DFT results

Within r2SCAN shifted to the HSE06 gap, trigonal thallium plutonium oxide TlPu2O6 in P-31m is found to have a real part of the refractive index at 589 nm with the electric field perpendicular to c of 4.06 and a refractive index along the c axis at 589 nm of 2.59.
Within r²SCAN, tetragonal TaNbMnRu intermetallic in P4mm is found to have a real permittivity ε′ at 633 nm of 13 and an imaginary part of the dielectric function at 633 nm of 27.
tetragonal SrScPt2Ga intermetallic in I-4m2 was studied in r²SCAN, where its Drude plasma frequency equals 3.99 eV, its Fermi-surface rms average of vF equals 4.79 ×10⁵ m/s, its λ × ρ0 equals 15.8 ×10⁻¹⁶ Ω m², its lowest plasma frequency ωp equals 3.80 eV, its maximum plasma frequency equals 4.08 eV and its resistivity scaling figure of merit ρλ for the best axis equals 14.3 ×10⁻¹⁶ Ω m².
Within r2SCAN+rVV10, Tl3YU2Se6 in C2/m is found to have a ΔE to next VB (same spin) of 0.00 eV.
monoclinic H12 Sb1 Tl7 in Pm was studied in r²SCAN, where its computed fundamental gap including spin–orbit effects equals 0.00 eV.
orthorhombic sodium copper zirconium telluride NaCuZrTe3 in Pnma was studied in r2SCAN+rVV10, where its dE_g/dP equals -29.1 meV/GPa, its computed band gap volume deformation potential equals 0.87 eV, its computed dE_g^dir/d ln V equals 0.87 eV and its bulk modulus (K) equals 29.8 GPa.
Within r²SCAN, monoclinic Mg4NiGa intermetallic in C2/c is found to have a minimum Ni–Ni interatomic distance of 2.55 Å, a shortest Mg–Ni bond length of 2.56 Å and a shortest Mg–Ga bond length of 2.83 Å.
Within r2SCAN+rVV10, Ba6N3HBr2 in P-3m1 is found to have a formation energy per atom of -1.23 eV atom⁻¹.